Computed values

## ordered CdSe0.5Te0.5 (P3m1)
DFT-r2SCAN results
E − E(P-3m1): -134.2 meV atom⁻¹

## GeTeO4 (Cmmm), in the ZrTeO4 lattice
DFT-PBEsol results
calculated Eg (direct): 1.024 eV